Simulation summary

transition-state theory on optB88-vdW//r2SCAN+rVV10 run on amorphous HfO2 with 6.7 OH per nm², reaction Hf(NO3)4 → Hf(NO3)3* + NO3* at a full inhibitor layer of aniline (bound by aniline + OH* → C6H6N* + H2O; 4.2 per nm²), less one molecule per cell,, 1.19 nm² cell, gas at 10 Pa (remark: not checked against measurements; from a constrained structure, not a true saddle; one patch of a glass that a learned potential made; with estimated vibrations) finished: log10 of the rate constant from the adsorbed state in s⁻¹ at 250 °C = 5.1